At the r2SCAN+rVV10 level, the reaction Si-C + H2 → Si-H + H-C of one molecule with one Si-C bond in amorphous SiCN:H with a hydrogen content of 39 at.% (simulation cell Si₃₆N₂₂C₂₈H₅₄) (at one 1.92 Å bond picked as typical, with the attacked Si bonded to 2 N and 2 C, and the leaving C to 4 Si at angles of 98°, 106° and 108° to the bond, at the transition state) (remark: the glass is a bond-switching model; other bonds change too) shows an atoms-in-molecules (AIM) charge on the Si undergoing attack of 2.89 e, a Bader charge on the leaving C atom of -2.38 e, a q_Bader(attacking H of the molecule) of -0.47 e and a QTAIM charge of the transferred H atom of 0.04 e.
At the r2SCAN+rVV10 level, the reaction Si-H + H2O → Si-OH + H2 of one molecule with one Si-H bond in hydrogenated a-SiC containing 42 atom % H (Si₄₀C₄₄H₆₀ supercell) (at one 1.48 Å bond picked as typical, with the attacked Si bonded to H at 1.48, C at 1.92, C at 1.93 and C at 2.03 Å, and the leaving H to 1 Si, before the molecule comes) (remark: the glass is a bond-switching model) shows an atoms-in-molecules (AIM) charge on the Si undergoing attack of 2.59 e and a Bader charge on the leaving H atom of -0.66 e.
At the r2SCAN+rVV10 level, the reaction Si-O + H2O → Si-OH + H-O of one molecule with one Si-O bond in densified non-crystalline SiO₂ (at one 1.63 Å bond picked as typical, with the attacked Si bonded to 4 O, and the leaving O to 2 Si at an angle of 131° to the bond, in the product) (remark: the glass is a bond-switching model; the attacked bond doesn't fully break) shows an atoms-in-molecules (AIM) charge on the Si undergoing attack of 3.26 e, a Bader charge on the leaving O atom of -1.54 e, a Bader charge of the oxygen from the molecule of -1.43 e and a QTAIM charge of the transferred H atom of 0.69 e.
According to r2SCAN+rVV10, the reaction Si-O + H2 → Si-H + H-O of one molecule with one Si-O bond in porous organosilicate glass (SiCOH) with two methyl groups to three Si (modelled as Si27C18O45H54) (at one 1.64 Å bond picked for a low transition state and for a low product, with the attacked Si bonded to 3 O and 1 C, and the leaving O to 2 Si at an angle of 128° to the bond, before the molecule comes) (remark: the glass is a bond-switching model) has an atoms-in-molecules (AIM) charge on the Si undergoing attack of 3.14 e and a Bader charge on the leaving O atom of -1.64 e.
At the r2SCAN+rVV10 level, the reaction Si-C + NH3 → Si-NH2 + H-C of one molecule with one Si-C bond in amorphous SiCN:H with a hydrogen content of 21 at.% (simulation cell Si₄₆N₃₂C₂₆H₂₈) (at one 1.88 Å bond picked as typical, with the attacked Si bonded to 2 N and 2 C, and the leaving C to 1 H and 3 Si at angles of 109°, 114° and 116° to the bond, with the molecule beside it, before it reacts) (remark: the glass is a bond-switching model) shows an atoms-in-molecules (AIM) charge on the Si undergoing attack of 2.85 e, a Bader charge on the leaving C atom of -1.88 e, a Bader charge of the nitrogen from the molecule of -1.20 e and a QTAIM charge of the transferred H atom of 0.42 e.